First-principles data

compound	symmetry	system	theory	remark	result
GeMg4N8Si2Sn	P1	-	DFT (PBE)	-	distance from tin to the furthest atom in its first coordination sphere 2.084 Å
InLiMg6O8	P4/mmm	-	r2SCAN+rVV10	doubtful: it includes the strain energy of another functional's geometry	formation enthalpy -2.76 eV/atom
NbRu3TaTi	Pmm2	at 8 GPa	SevenNet-l3i5 (machine-learned potential)	-	average volume per atom 15.1 A^3/atom
dhcp Al	-	-	MEAM (force field)	-	lowest optical phonon frequency at Γ (imaginary shown as negative) 93.12 cm⁻¹
SiGe7	Cm	at 2 GPa	PBE+rVV10L	-	calculated bandgap energy 0.00 eV
LaO8Ta2Y	C2	-	MACE-MPA-0+D3(BJ) (machine-learned potential)	-	formation enthalpy -3.47 eV/atom
AlCr4CuS8	F-43m	-0.75% biaxial strain in the (001) plane	CHGNet 0.3.0 (machine-learned potential)	-	lowest optical phonon frequency at Γ (imaginary shown as negative) 88.17 cm⁻¹
As2Mg3	Pn-3m	-	DFT (PBE)	doubtful	mean clamped-ion dielectric constant 10.59; directionally averaged long-wavelength refractive index 3.254